Compound; Symmetry; Functional; Remark; Mixing energy relative to In₂Al₃P₅ and In₂Al₃As₅ in the Imm2 structure [meV atom⁻¹]
monoclinic In₂Al₃As₂P₃; Cm; HSEsol; doubtful: it includes the strain energy of another functional's geometry; 3.411